DFT results

formula & space group & system & functional & remark & substitution energy [eV] \\
\hline
Ba2CuZnO4 & P4/mmm, No. 123 & gallium at the zinc position, 1 out of 4 & r2SCAN meta-GGA & doubtful: it includes the strain energy of another functional's geometry & 0.35 \\
SrSnF6 & R-3 & In substituting for Sn, 1 in 4 & BEEF-vdW & doubtful: it includes the strain energy of another functional's geometry & 3.55 \\